We ran r2SCAN+rVV10 on a surface Cu atom (bonded to 8 Cu, and to N of the adsorbate; 0.3 Å above the adsorbate-free surface's top heavy atom) beside intact adsorbed SiMe3(NMe2) on bare Cu(100) (coverage 0.99 per nm²) and found that its minimum bond distance r_min(Cu–Cu) is 2.54 Å, its longest Cu–Cu bond length is 2.65 Å and its d(Cu–N_ads) is 2.27 Å.